{"formula": "AlP2", "sg": "P6/mmm", "xc": "DFT (PBEsol)", "formation enthalpy [eV atom⁻¹]": 0.3}
{"formula": "Y2ScAlN4", "sg": "R-3m", "xc": "PET-OMAD-S (machine-learned potential)", "formation enthalpy [eV atom⁻¹]": -1.7}